Calculated properties

Crystal & Space group & Functional & Partial DOS of Ag 4d states at E$_{F}$ per eV and Ag atom & Partial DOS of Re 5d states at E$_{F}$ per eV and Re atom & Partial DOS of Br 4p states at E$_{F}$ per eV and Br atom \\
\hline
orthorhombic Ag$_{3}$ReBr$_{8}$ & C222 & r2SCAN+rVV10 & 0.47 & 0.43 & 0.37 \\